Simulation summary

Na2PdF4 (space group P21/c) was studied in r²SCAN, where its rms displacement of F along the a axis at 298 K equals 0.138 Å, its rms displacement u_rms of F along [010] at T = 298 K equals 0.115 Å and its u_rms of F along c at 298 K equals 0.134 Å.
Within r²SCAN, monoclinic Ba1 O5 Sr4 (space group C2/m) is found to have an rms displacement of Ba along the a axis at 298 K of 0.085 Å, an rms displacement u_rms of Ba along [010] at T = 298 K of 0.085 Å, a u_rms of Ba along c at 298 K of 0.084 Å, an rms displacement of Sr along the a axis at 298 K of 0.080 Å, an rms displacement u_rms of Sr along [010] at T = 298 K of 0.080 Å and a u_rms of Sr along c at 298 K of 0.081 Å.
apatite-type Ba10(PO4)6S was studied in r²SCAN, where its u_rms of S along c at 298 K equals 0.123 Å and its root mean square atomic displacement (S, ⊥ c, 298 K) equals 0.098 Å.
Within r²SCAN, monoclinic Dy1 F1 Mo1 O4 (space group P21/c) is found to have an rms displacement of O along the a axis at 298 K of 0.107 Å, an rms displacement u_rms of O along [010] at T = 298 K of 0.103 Å, a u_rms of O along c at 298 K of 0.103 Å, an rms displacement of F along the a axis at 298 K of 0.109 Å, an rms displacement u_rms of F along [010] at T = 298 K of 0.099 Å and a u_rms of F along c at 298 K of 0.095 Å.
Within r²SCAN, tetragonal Pt1 Ru1 Sn2 Ta2 (space group I-42d) is found to have a u_rms of Sn along c at 298 K of 0.064 Å and a root mean square atomic displacement (Sn, ⊥ c, 298 K) of 0.064 Å.
SrMg2As2 (space group P-3m1) was studied in r²SCAN+rVV10, where its u_rms of Sr along c at 298 K equals 0.092 Å, its root mean square atomic displacement (Sr, ⊥ c, 298 K) equals 0.093 Å, its u_rms of Mg along c at 298 K equals 0.094 Å, its root mean square atomic displacement (Mg, ⊥ c, 298 K) equals 0.096 Å, its u_rms of As along c at 298 K equals 0.085 Å and its root mean square atomic displacement (As, ⊥ c, 298 K) equals 0.084 Å.
Within r²SCAN, monoclinic La3 O12 Sc4 Y1 (space group Pm) is found to have an rms displacement of Sc along the a axis at 298 K of 0.062 Å, an rms displacement u_rms of Sc along [010] at T = 298 K of 0.062 Å, a u_rms of Sc along c at 298 K of 0.062 Å, an rms displacement of O along the a axis at 298 K of 0.082 Å, an rms displacement u_rms of O along [010] at T = 298 K of 0.087 Å and a u_rms of O along c at 298 K of 0.083 Å.
monoclinic Ba3 In2 P4 (space group C2/c) was studied in r²SCAN+rVV10, where its rms displacement of Ba along the a axis at 298 K equals 0.109 Å, its rms displacement u_rms of Ba along [010] at T = 298 K equals 0.105 Å, its u_rms of Ba along c at 298 K equals 0.135 Å, its rms displacement of In along the a axis at 298 K equals 0.099 Å, its rms displacement u_rms of In along [010] at T = 298 K equals 0.091 Å and its u_rms of In along c at 298 K equals 0.104 Å.
triclinic HfTiO4 (hafnium titanate) (space group P1) was studied in r²SCAN, where its rms displacement of O along the a axis at 298 K equals 0.078 Å, its rms displacement u_rms of O along [010] at T = 298 K equals 0.077 Å and its u_rms of O along c at 298 K equals 0.075 Å.
monoclinic Ag1 Cd1 In1 S3 (space group Cm) was studied in r²SCAN+rVV10, where its rms displacement of In along the a axis at 298 K equals 0.136 Å, its rms displacement u_rms of In along [010] at T = 298 K equals 0.122 Å, its u_rms of In along c at 298 K equals 0.140 Å, its rms displacement of S along the a axis at 298 K equals 0.139 Å, its rms displacement u_rms of S along [010] at T = 298 K equals 0.144 Å and its u_rms of S along c at 298 K equals 0.141 Å.
tetragonal Mg1 N2 Ta1 (space group I41/amd) was studied in r²SCAN, where its u_rms of Mg along c at 298 K equals 0.068 Å, its root mean square atomic displacement (Mg, ⊥ c, 298 K) equals 0.058 Å, its u_rms of Ta along c at 298 K equals 0.056 Å, its root mean square atomic displacement (Ta, ⊥ c, 298 K) equals 0.054 Å, its u_rms of N along c at 298 K equals 0.062 Å and its root mean square atomic displacement (N, ⊥ c, 298 K) equals 0.057 Å.
Within r²SCAN, triclinic Hf1 O12 Sr4 Zr3 (space group P-1) is found to have an rms displacement of Zr along the a axis at 298 K of 0.057 Å, an rms displacement u_rms of Zr along [010] at T = 298 K of 0.057 Å, a u_rms of Zr along c at 298 K of 0.058 Å, an rms displacement of O along the a axis at 298 K of 0.086 Å, an rms displacement u_rms of O along [010] at T = 298 K of 0.091 Å and a u_rms of O along c at 298 K of 0.090 Å.
Ag2WS4 (space group P-42m) was studied in r²SCAN+rVV10, where its u_rms of Ag along c at 298 K equals 0.211 Å, its root mean square atomic displacement (Ag, ⊥ c, 298 K) equals 0.165 Å, its u_rms of W along c at 298 K equals 0.134 Å, its root mean square atomic displacement (W, ⊥ c, 298 K) equals 0.103 Å, its u_rms of S along c at 298 K equals 0.158 Å and its root mean square atomic displacement (S, ⊥ c, 298 K) equals 0.139 Å.
Within r²SCAN, tetragonal Hf1 N2 Ti1 (space group I41/amd) is found to have a u_rms of Hf along c at 298 K of 0.050 Å, a root mean square atomic displacement (Hf, ⊥ c, 298 K) of 0.049 Å, a u_rms of Ti along c at 298 K of 0.065 Å, a root mean square atomic displacement (Ti, ⊥ c, 298 K) of 0.069 Å, a u_rms of N along c at 298 K of 0.059 Å and a root mean square atomic displacement (N, ⊥ c, 298 K) of 0.060 Å.
monoclinic Cr1 N1 O1 (space group C2/m) was studied in r²SCAN, where its rms displacement of N along the a axis at 298 K equals 0.051 Å, its rms displacement u_rms of N along [010] at T = 298 K equals 0.059 Å and its u_rms of N along c at 298 K equals 0.056 Å.
AgAuIn2O4 (space group P-6m2) was studied in r²SCAN, where its u_rms of O along c at 298 K equals 0.082 Å and its root mean square atomic displacement (O, ⊥ c, 298 K) equals 0.087 Å.
monoclinic Ca5 Co1 O6 (space group C2/m) was studied in r²SCAN+U, where its rms displacement of O along the a axis at 298 K equals 0.081 Å, its rms displacement u_rms of O along [010] at T = 298 K equals 0.082 Å and its u_rms of O along c at 298 K equals 0.082 Å.
Within r²SCAN, orthorhombic Ni5 Si1 (space group Cmmm) is found to have an rms displacement of Ni along the a axis at 298 K of 0.067 Å, an rms displacement u_rms of Ni along [010] at T = 298 K of 0.067 Å, a u_rms of Ni along c at 298 K of 0.066 Å, an rms displacement of Si along the a axis at 298 K of 0.070 Å, an rms displacement u_rms of Si along [010] at T = 298 K of 0.073 Å and a u_rms of Si along c at 298 K of 0.070 Å.
Within r²SCAN, CaFeAsF (space group P4/nmm) is found to have a u_rms of F along c at 298 K of 0.105 Å and a root mean square atomic displacement (F, ⊥ c, 298 K) of 0.093 Å.
Fe2AlB2 MAB phase was studied in r²SCAN, where its rms displacement of B along the a axis at 298 K equals 0.057 Å, its rms displacement u_rms of B along [010] at T = 298 K equals 0.064 Å and its u_rms of B along c at 298 K equals 0.065 Å.
orthorhombic Co1 F3 Na1 (space group Pnma) was studied in r²SCAN+U, where its rms displacement of Na along the a axis at 298 K equals 0.116 Å, its rms displacement u_rms of Na along [010] at T = 298 K equals 0.146 Å, its u_rms of Na along c at 298 K equals 0.121 Å, its rms displacement of Co along the a axis at 298 K equals 0.079 Å, its rms displacement u_rms of Co along [010] at T = 298 K equals 0.084 Å and its u_rms of Co along c at 298 K equals 0.083 Å.
Within r²SCAN, monoclinic CsSO3F (cesium fluorosulfonate) (space group P21/c) is found to have an rms displacement of Cs along the a axis at 298 K of 0.166 Å, an rms displacement u_rms of Cs along [010] at T = 298 K of 0.163 Å, a u_rms of Cs along c at 298 K of 0.162 Å, an rms displacement of S along the a axis at 298 K of 0.153 Å, an rms displacement u_rms of S along [010] at T = 298 K of 0.152 Å and a u_rms of S along c at 298 K of 0.162 Å.
orthorhombic Ca2Sb2O7 (calcium pyroantimonate) (space group Imma) was studied in r²SCAN, where its rms displacement of Ca along the a axis at 298 K equals 0.078 Å, its rms displacement u_rms of Ca along [010] at T = 298 K equals 0.102 Å, its u_rms of Ca along c at 298 K equals 0.108 Å, its rms displacement of Sb along the a axis at 298 K equals 0.050 Å, its rms displacement u_rms of Sb along [010] at T = 298 K equals 0.051 Å and its u_rms of Sb along c at 298 K equals 0.053 Å.
Within r²SCAN, orthorhombic Al1 As3 Ca3 (space group Pnma) is found to have an rms displacement of As along the a axis at 298 K of 0.092 Å, an rms displacement u_rms of As along [010] at T = 298 K of 0.086 Å and a u_rms of As along c at 298 K of 0.095 Å.
orthorhombic As1 Bi1 Se1 (space group Pnma) was studied in r²SCAN+rVV10, where its rms displacement of Bi along the a axis at 298 K equals 0.117 Å, its rms displacement u_rms of Bi along [010] at T = 298 K equals 0.101 Å, its u_rms of Bi along c at 298 K equals 0.125 Å, its rms displacement of As along the a axis at 298 K equals 0.122 Å, its rms displacement u_rms of As along [010] at T = 298 K equals 0.100 Å and its u_rms of As along c at 298 K equals 0.109 Å.
monoclinic B3 Ca4 Ho1 O10 (space group Cm) was studied in r²SCAN, where its rms displacement of Ca along the a axis at 298 K equals 0.089 Å, its rms displacement u_rms of Ca along [010] at T = 298 K equals 0.110 Å, its u_rms of Ca along c at 298 K equals 0.084 Å, its rms displacement of Ho along the a axis at 298 K equals 0.069 Å, its rms displacement u_rms of Ho along [010] at T = 298 K equals 0.100 Å and its u_rms of Ho along c at 298 K equals 0.066 Å.
Within r²SCAN+U, tetragonal Cl2 Fe2 O4 Sr3 (space group I4/mmm) is found to have a u_rms of Cl along c at 298 K of 0.105 Å and a root mean square atomic displacement (Cl, ⊥ c, 298 K) of 0.110 Å.
trigonal Bi1 O6 Sb1 Sn1 (space group P-31c) was studied in r²SCAN, where its u_rms of Bi along c at 298 K equals 0.074 Å, its root mean square atomic displacement (Bi, ⊥ c, 298 K) equals 0.079 Å, its u_rms of Sn along c at 298 K equals 0.077 Å, its root mean square atomic displacement (Sn, ⊥ c, 298 K) equals 0.058 Å, its u_rms of Sb along c at 298 K equals 0.069 Å and its root mean square atomic displacement (Sb, ⊥ c, 298 K) equals 0.056 Å.
Within r²SCAN, monoclinic B2 La1 Li1 O6 Rb2 (space group P21/c) is found to have an rms displacement of La along the a axis at 298 K of 0.077 Å, an rms displacement u_rms of La along [010] at T = 298 K of 0.085 Å, a u_rms of La along c at 298 K of 0.084 Å, an rms displacement of B along the a axis at 298 K of 0.094 Å, an rms displacement u_rms of B along [010] at T = 298 K of 0.098 Å and a u_rms of B along c at 298 K of 0.095 Å.
orthorhombic In2 Se4 Sr1 (space group Cccm) was studied in r²SCAN+rVV10, where its rms displacement of Se along the a axis at 298 K equals 0.113 Å, its rms displacement u_rms of Se along [010] at T = 298 K equals 0.121 Å and its u_rms of Se along c at 298 K equals 0.113 Å.
Within r²SCAN, Sm2SiO4Te (space group Pbcm) is found to have an rms displacement of Sm along the a axis at 298 K of 0.068 Å, an rms displacement u_rms of Sm along [010] at T = 298 K of 0.075 Å, a u_rms of Sm along c at 298 K of 0.084 Å, an rms displacement of Si along the a axis at 298 K of 0.060 Å, an rms displacement u_rms of Si along [010] at T = 298 K of 0.065 Å and a u_rms of Si along c at 298 K of 0.063 Å.
γ-molybdenum monocarbide (space group P-6m2) was studied in r²SCAN, where its u_rms of Mo along c at 298 K equals 0.036 Å, its root mean square atomic displacement (Mo, ⊥ c, 298 K) equals 0.039 Å, its u_rms of C along c at 298 K equals 0.055 Å and its root mean square atomic displacement (C, ⊥ c, 298 K) equals 0.057 Å.